First-principles data

| Crystal | Case | Theory | Remark | Energy change from the isolated neutral site and gaseous HF to the final state [eV] |
|---|---|---|---|---|
| regular Zn-O bond near the a-Al2O3/a-InGaZn4O7 interface | 0.2 Å into the amorphous Al2O3 from interface 1, total charge 0, reaction: among the atoms of Zn-O + HF, a step that breaks Zn-O, O-H, O-Al, Al-O, Al-O, Al-O, Al-O and F-H and forms Ga-O, O-Al, O-Al, O-Al, Al-O, Al-F, Al-O, Al-O, Al-O, Al-F, Al-O and O-H | HISS | one path at one site in one model; an end point may not be fully relaxed; may include a change elsewhere in the stack; the products have a lower arrangement; not checked against measurements | -0.33 |
| ordinary Si-Si bond close to the interface of SiO2 with Si0.75Ge0.25(001) coherently strained to Si | 1.6 Å into the Si0.75Ge0.25 from interface 1, total charge 0, reaction: Si-Si + HF → Si-F + H-Si | r2SCAN | one path at one site in one model; the products have a lower arrangement; not checked against measurements | -0.01 |
| a regular As-As bond near the interface of Al2O3 on As-terminated In0.5Ga0.5As(001) | 1.2 Å into the In0.5Ga0.5As from interface 1, the upper As-terminated (001) face of In0.5Ga0.5As against Al2O3, total charge 0, reaction: among the atoms of As-As + HF, a step that breaks As-As, Al-O and F-H and forms As-As, As-H, Al-F and Al-F | RPBE | one path at one site in one model; an end point may not be fully relaxed; not checked against measurements | -0.86 |
| near-interfacial oxygen vacancy in the SiO2/Si(001) system | 0.0 Å into the Si from interface 1, total charge 0, reaction: Si-Si + HF → Si-F + H-Si | r2SCAN+rVV10 | one path at one site in one model; an end point may not be fully relaxed; the path dips below its end; not checked against measurements | -0.42 |